Calculated properties

When the removal of one surface atom as Mo(g) on initially bare Mo(110), after adsorbing 3.6 N per nm² (0.84 nm² cell) is calculated with RPBE//r²SCAN+rVV10 (remark: not checked against measurements; an upper bound), the energy of removal at the most favourable site found, using surface ligands where any are needed is 6.67 eV.
We ran rev-vdW-DF2//r²SCAN+rVV10 on the removal of one surface atom as NH3(g) on surface formed by adsorbing HF on bare AlN(101̄0) at an areal density of 3.2 nm⁻² (0.93 nm² cell) (remark: not checked against measurements; an upper bound) and found that its energy of removal at the most favourable site found, using surface ligands where any are needed is 5.96 eV.
When the removal of one surface atom as SiH4(g) on Si(111)(2×2) + 5.2 H/nm², adsorbed on the bare adatom–rest-atom surface (1.53 nm² cell) is calculated with r²SCAN+rVV10 (remark: not checked against measurements; a rebuilt layer, which a real surface needn't reach; an upper bound), the energy of removal at the most favourable site found, using surface ligands where any are needed is 5.21 eV.
When the removal of one surface atom as CuH(g) on initially clean Cu(111) after adsorption of 13.7 H atoms per nm² (0.66 nm² cell) is calculated with r²SCAN+rVV10 (remark: not checked against measurements; an upper bound), the energy of removal at the most favourable site found, using surface ligands where any are needed is 4.61 eV.
We ran r²SCAN+rVV10 on the removal of one surface atom as MoCl5(g) on Cl-substituted monolayer MoS₂ with 11.5 S atoms per nm² replaced (1.40 nm² cell) (remark: not checked against measurements; an upper bound) and found that its energy of removal at the most favourable site found, using surface ligands where any are needed is 10.14 eV.
When the removal of one surface atom as SiCl4(g) on reconstructed clean β-Si₃N₄(0001) surface after replacement of 2.0 N atoms per nm² with 3 Cl each (1.50 nm² cell) is calculated with rev-vdW-DF2//r²SCAN+rVV10 (remark: not checked against measurements; a rebuilt layer, which a real surface needn't reach; an upper bound), the energy of removal at the most favourable site found, using surface ligands where any are needed is 8.91 eV.
We ran rev-vdW-DF2//r²SCAN+rVV10 on the removal of one surface atom as NiCl2(g) on NiAl(110) + 4.3 Cl/nm² (adsorbed on the bare surface) (0.92 nm² cell) (remark: not checked against measurements; an upper bound) and found that its energy of removal at the most favourable site found, using surface ligands where any are needed is 4.26 eV.
When the removal of one surface atom as H2O(g) on reconstructed fluorinated β-Ga₂O₃(010) with terminal and bridging F after adsorption of 4.4 HF/nm² (1.37 nm² cell) is calculated with r²SCAN+rVV10 (remark: not checked against measurements; a rebuilt layer, which a real surface needn't reach; an upper bound), the energy of removal at the most favourable site found, using surface ligands where any are needed is 1.85 eV.